Q: What does r2SCAN+SOC give for YV₂Fe₅Co₅ intermetallic (Imm2)?
A: The m_orb(Y) for M ∥ c is -0.014 μB and the Y orbital moment for magnetization along the b axis is -0.012 μB.

Q: What does r2SCAN with HSE06 band edges give for interstitial barium in rocksalt barium oxide (remark: further charges may be stable)?
A: The (2+/+) defect level above the top of the valence band is 3.32 eV and the (2+/+) defect level below the bottom of the conduction band is 0.01 eV.

Q: What does r2SCAN+SOC give for VPd9Zn2 (P4/mmm)?
A: The m_orb(V) for M ∥ c is 0.021 μB and the m_L(V) with spins along the a direction is 0.018 μB.

Q: What does DD-RSH-CAM give for Si on P's site in Cu2P7 (C2/m) (site 8j at 0.02 0.25 0.58)?
A: The (0/-) defect level above the top of the valence band is 0.29 eV and the (0/-) defect level below the bottom of the conduction band is 0.98 eV.

Q: What does r2SCAN+SOC give for MnGeSe₃ (R-3)?
A: The MCA constant is -1.94 MJ/m³ and the anisotropy energy E_ani is -1.4 meV per magnetic atom.

Task: estimate the DFT-HSE06 result for aluminum-site hafnium neighboring a missing oxygen atom in θ-alumina (remark: shallow levels aren't counted).
Answer: most negative stable charge state -1 e

Task: estimate the r2SCAN+SOC result for hole-type charge carriers in Ta₂NiSe₇ (tantalum nickel selenide) (C2/m) (remark: The undoped crystal's own electrons and holes change the coefficient by 10 μV/K or more up to 10²⁰ per cm³ at 300 K, up to 10²¹ at 600 K and up to 10²¹ at 900 K, and the second set's often at heavier doping and lower temperature too. Those values, of which some even have their sign reversed, hang on the overlap, and on giving electrons and holes the same relaxation time. r2SCAN can close a real gap. HSE06 gives these bands no gap).
Answer: peak thermoelectric power factor per relaxation time at room temperature 1.8 ×10¹⁰ W/(m K² s)

Task: estimate the DFT-r2SCAN result for Ir-193 Moessbauer spectrometry of Ni₅Ir₂Ga intermetallic (Fmmm).
Answer: QS(Ir) -1.32 mm/s, principal EFG component V_zz at the Ir site -8.04 ×10²¹ V/m² and asymmetry parameter of the electric field gradient at Ir 0.64